Barium incorporated on the cesium sublattice in Cs₂ZnPo₂ [C2/c] (site fraction 1/12) was studied in PBEsol (remark: doubtful: the moment doesn't fit the electron count, so bands are partly filled on this k-mesh), where its total magnetization of the cell equals 0.777 Bohr magnetons and its maximum local spin moment equals 0.138 Bohr magnetons.
Bi substituting for Sn in CuAlSnSe4 [I-4] (1 in 5) was studied in LDA (remark: doubtful), where its total magnetization of the cell equals 0.006 Bohr magnetons and its maximum local spin moment equals 0.000 Bohr magnetons.
Within SCAN, a neutral strontium vacancy in a sheet of SrO₄Cl₂ (28 atoms per supercell) is found to have a total magnetization of the cell of 2 Bohr magnetons and a maximum local spin moment of 0.085 Bohr magnetons.
Within SOGGA, tellurium incorporated on the arsenic sublattice in K₄Na₂AsBi [P6̄m2] (site fraction 1/4) (remark: doubtful) is found to have a total magnetization of the cell of 0.236 Bohr magnetons and a maximum local spin moment of 0.007 Bohr magnetons.
Within LDA, a neutral zinc vacancy (site 2 of 4) in Cd₃Zn₄S₇ [Cm] (28 atoms per supercell) (remark: doubtful) is found to have a total magnetization of the cell of 0.111 Bohr magnetons and a maximum local spin moment of 0.031 Bohr magnetons.
Within LDA, a neutral Sc vacancy (site 2 of 2) in Sc2TiVO6 [R3] (40-atom cell) (remark: not the ground state) is found to have a total magnetization of the cell of 9 Bohr magnetons and a maximum local spin moment of 1.442 Bohr magnetons.
In substituting for Sn in VPd9Sn2 [P4/mmm] (1 in 4) was studied in r2SCAN+D3(BJ)-ATM (remark: doubtful), where its total magnetization of the cell equals 2.408 Bohr magnetons.
Neutral interstitial copper in KMnSbCl₆ [P312] (27 atoms per supercell) was studied in HLE16, where its total magnetization of the cell equals 16 Bohr magnetons and its maximum local spin moment equals 4.659 Bohr magnetons.
A neutral K interstitial in K2Mn3S4 [P2/c] (36-atom cell) was studied in PBEsol (remark: not the ground state), where its total magnetization of the cell equals 59 Bohr magnetons and its maximum local spin moment equals 4.162 Bohr magnetons.
Selenium incorporated on the sulfur sublattice (site 1 of 4) in CsCr₅S₈ [C2/m] (site fraction 1/16) was studied in LDA (remark: not the ground state), where its total magnetization of the cell equals 30 Bohr magnetons and its maximum local spin moment equals 3.272 Bohr magnetons.
Within LAK, W substituting for Ru in FeSi-type RuSi [P213] (1 in 16) (remark: doubtful) is found to have a total magnetization of the cell of 1.985 Bohr magnetons and a maximum local spin moment of 0.807 Bohr magnetons.
Within rSCAN, sulfur incorporated on the iodine sublattice in Cr₂Se₂ClI [Pmm2] (site fraction 1/4) is found to have a total magnetization of the cell of 23 Bohr magnetons and a maximum local spin moment of 3.132 Bohr magnetons.
A neutral hafnium-on-cobalt antisite in HfCoP [Pnma] (24 atoms per supercell) was studied in r2SCAN+rVV10 (remark: doubtful: the moment doesn't fit the electron count, so bands are partly filled on this k-mesh), where its total magnetization of the cell equals 1.412 Bohr magnetons and its maximum local spin moment equals 0.696 Bohr magnetons.
Within r2SCAN+rVV10, a neutral indium vacancy (next to 4 P) in In₂Al₃P₂Sb₃ [Cm] (30 atoms per supercell) (remark: doubtful: the moment doesn't fit the electron count, so bands are partly filled on this k-mesh) is found to have a total magnetization of the cell of 1.222 Bohr magnetons and a maximum local spin moment of 0.297 Bohr magnetons.
Hydrogen incorporated on the oxygen sublattice in cubic perovskite strontium metasilicate (site fraction 1/24) was studied in r2SCAN, where its total magnetization of the cell equals 1 Bohr magnetons and its maximum local spin moment equals 0.161 Bohr magnetons.
Within AM05, cadmium incorporated on the palladium sublattice (site 2 of 5) in MnPd₁₄Ga [P4/mmm] (site fraction 1/28) (remark: doubtful) is found to have a total magnetization of the cell of 10.54 Bohr magnetons.
Within PBEsol, iridium incorporated on the silicon sublattice in scheelite-type zirconium orthosilicate (25% Ir substitution) is found to have a total magnetization of the cell of 1 Bohr magnetons and a maximum local spin moment of 0.600 Bohr magnetons.
Within HSE06, Ru substituting for Fe in CuFeI4 [C2] (1 in 6) (remark: doubtful: a missing or small moment may come from starting with too little spin, or none) is found to have a total magnetization of the cell of 4 Bohr magnetons.
Within PBEsol, sulfur incorporated on the fluorine sublattice (site 1 of 3) in BaBOF₃ [P2₁/c] (site fraction 1/24) (remark: doubtful: the cell isn't fully relaxed) is found to have a total magnetization of the cell of 1 Bohr magnetons and a maximum local spin moment of 0.414 Bohr magnetons.
Aluminum incorporated on the tin sublattice in Ag₂FeSnS₄ [Fmm2] (site fraction 1/4) was studied in MS1 (remark: doubtful), where its total magnetization of the cell equals 0.128 Bohr magnetons and its maximum local spin moment equals 3.346 Bohr magnetons.
Nitrogen incorporated on the sulfur sublattice (site 2 of 3) in a sheet of Sn₅S₆Se₄ (site fraction 1/12) was studied in PBEsol (remark: doubtful: the cell isn't fully relaxed), where its total magnetization of the cell equals 0.783 Bohr magnetons and its maximum local spin moment equals 0.360 Bohr magnetons.
Indium incorporated on the calcium sublattice in a sheet of CaTlBr₃ (site fraction 1/6) was studied in r2SCAN, where its total magnetization of the cell equals 1 Bohr magnetons and its maximum local spin moment equals 0.386 Bohr magnetons.
Within r2SCAN, Na substituting for Bi in SrBi2O6 [P-31m] (1 in 6) is found to have a total magnetization of the cell of 4 Bohr magnetons and a maximum local spin moment of 0.515 Bohr magnetons.
Within TM, cadmium incorporated on the iron sublattice in CaFeSbO₅ [C2/c] (site fraction 1/4) is found to have a total magnetization of the cell of 2 Bohr magnetons and a maximum local spin moment of 0.869 Bohr magnetons.